| crystal | space group | system | functional | result |
|---|---|---|---|---|
| silver monofluoride | - | sheet | DFT-PBEsol | workfunction 7.39 eV |
| LiSc4Ru2 | R-3m | - | DFT-HSE06 | computed bandgap energy 0.00 eV |